First-principles data

We ran r²SCAN on FeNi<sub>8</sub> [I4/mmm] and found that its log-log slope of magnetic moment versus volume is 0.43 and its bulk modulus −V(∂P/∂V) is 221 GPa.
We ran r²SCAN on YNi3B [Imma] and found that its colour parameter L* is 81, its a* value is -1, its CIELAB yellow-blue coordinate b* is 10 and its CIELAB chroma is 10.
When FeIn<sub>2</sub>PuO<sub>8</sub> [Cmmm] is calculated with r2SCAN+U, the electron DOS mass m<sub>de</sub> is 3.3 m0, the conduction band effective density of states N<sub>c</sub> at 300 K is 1.5e+20 cm⁻³, the energy separation to the next conduction band of the same spin is 0.26 eV, the effective hole mass is 1.7 m0, the m<sub>dh</sub>* is 2.7 m0 and the effective density of states for holes at T = 300 K is 1.1e+20 cm⁻³.
We ran r²SCAN on Sc<sub>4</sub>RhZn<sub>2</sub>In [R-3m] and found that its Im ε<sub>inter</sub> at ħω = 3 eV is 13 and its Im ε<sub>inter</sub> at ħω = 5 eV is 9.2.
We ran r²SCAN on orthorhombic CuTa2O6 [Pmmm] and found that its energy above the ground-state hull is 6 meV per atom, its cohesive energy of the solid is 6.66 eV/atom, its D<sub>calc</sub> is 8.15 g/cc and its DFT+SOC formation energy is -2.565 eV/atom.
When SrPt<sub>2</sub>Ga<sub>2</sub> [I4/mmm] is calculated with r²SCAN, the R at λ = 450 nm is 49 %, the R at λ = 550 nm is 64 %, the R at λ = 633 nm is 61 % and the R at λ = 650 nm is 61 %.
We ran r2SCAN+U on SrMn(AsO4)2 [C2/m] and found that its average spin moment per Mn atom including induced moments is 3 Bohr magnetons.
When Mg<sub>14</sub>HfNb [Amm2] is calculated with r²SCAN, the size of the spin moment per hafnium atom with spin-orbit interaction included is 0.20 Bohr magnetons and the size of the spin moment per niobium atom with spin-orbit interaction included is 1.18 Bohr magnetons.